Computed values

trigonal Pb3Si3C4Ge2 (space group P3m1, No. 156), 20 GPa | DFT-r2SCAN | D(E) averaged from about 0.4 eV below to about 0.4 eV above E_F 0.154 states/eV per atom